DFT (LDA) predicts that a sheet of BiSbSTe2 (R3m) (3 layers) (remark: doubtful) has an ionisation energy of 4.1 eV.
DFT (PBE) gives the (112̄0) surface of trigonal MgSe₂Zn (P3m1) (8.3 Å slab) an ionisation energy of 6.0 eV.
optB86b-vdW+U predicts that the (001) surface of monoclinic zinc metastannate (C2/m) (12.0 Å slab) has an ionisation energy of 7.9 eV.
DFT (PBEsol) predicts that the (100) surface of orthorhombic zirconium titanate (Pmma) (9.7 Å slab) has an ionisation energy of 6.5 eV.
DFT (LDA) gives an ultrathin sheet of Ge₆PbS₃Se₅Sn (remark: doubtful) an ionisation energy of 4.7 eV.
DFT (PBE) gives the (11-20) surface of CdHgSSe (R3m) (6.4 Å film) an ionisation energy of 5.5 eV.
PBE+D3(BJ) predicts that an ultrathin sheet of trigonal Ga₂SSe (P3m1) (2-layer) (remark: doubtful) has an ionisation energy of 5.4 eV.
DFT (LDA) predicts that the (112̄0) surface of rhombohedral AlBN₂ (R3m) (4.3 Å slab) has an ionisation energy of 5.1 eV.
DFT (LDA) gives the (010) surface of orthorhombic hafnium oxide (P2₁2₁2) (10.3 Å slab) an ionisation energy of 4.6 eV.
DFT (PBE) predicts that the (100) surface of tetragonal BaGaLaO₄ (I4mm) (7.9 Å slab) has an ionisation energy of 4.4 eV.
DFT (LDA) predicts that a sheet of Sb2SeTe2 (R3m) (1 layer) (remark: doubtful) has an ionisation energy of 5.1 eV.
r2SCAN+rVV10 predicts that the (100) surface of tetragonal AsBaFZn (P4/nmm) (8.4 Å slab) has an ionisation energy of 3.8 eV.
DFT (PBE) predicts that the (112̄0) surface of trigonal As₂In₃P (P3m1) (8.6 Å slab) has an ionisation energy of 5.0 eV.
DFT (LDA) predicts that an ultrathin sheet of rhombohedral BiSbTe₃ (R3m) (3-layer) has an ionisation energy of 5.0 eV.
DFT (PBEsol) predicts that the (11-20) surface of wurtzite SiGe (P63mc) (5.9 Å film, hydrogen-capped) has an ionisation energy of 5.1 eV.
DFT (PBEsol) predicts that the (112̄0) surface of rhombohedral As₃GaIn₄P₂ (R3m) (8.4 Å slab) has an ionisation energy of 5.1 eV.